Simulation summary

formula  symmetry  method  shear modulus [GPa]  Young's modulus [GPa]  Poisson ratio  density [g/cm³]  hydrostatic bulk modulus [GPa]  universal anisotropy index
monoclinic Zn(O2)F2  P2/c, #13  r²SCAN+rVV10  11.6  30.3  0.30  3.36  19.8  7.2